Computed values

amorphous SiCN:H with a hydrogen content of 21 at.% (simulation cell Si46N32C26H28), one CH4 molecule, at one cell's bottleneck, in a ring of 10 Si, 6 C and 4 N atoms, centred 1.82 Å from the nearest atom of the undisturbed glass, closest contact H to H 1.73 Å | rev-vdW-DF2 on r2SCAN+rVV10 geometries (remark: not checked against measurements; the glass is a bond-switching model; for the intact gas, which may also react with the glass; counted from a lower form of the glass) | barrier to diffusion (highest point of the easiest path through the glass, relative to the lowest site) 1.39 eV